Calculated properties

When cubic CaSiO3 perovskite (Pm-3m) (at 9 GPa) is calculated with AM05, the hole effective mass (harmonic mean over directions) is 0.844 m₀.
When Mo2W2SSe7 (P3m1) (biaxially strained by +1.5% in the (0001) plane, cell otherwise fixed) is calculated with rev-vdW-DF2, the hole effective mass (harmonic mean over directions) is 1.088 m₀, the elastic strain energy is 6.102 meV per atom and the average in-plane normal stress (+ tensile, − compressive) is 3.262 GPa.
We ran TASK on NbTaLa2O8 (C2) (biaxially strained by +1.6% in the (100) plane, cell otherwise fixed) (remark: doubtful) and found that its hole effective mass (harmonic mean over directions) is 1.812 m₀.
When NaAlTe2 (P-3m1) is calculated with mTASK, the hole effective mass (harmonic mean over directions) is 0.395 m₀.